Calculated properties

Q: What does r2SCAN meta-GGA give for Ca4CuAg3Te4F4 (space group I-42m)?
A: The mixing enthalpy with respect to P4/nmm CaCuTeF and P4/nmm CaAgTeF is 12.38 meV atom⁻¹.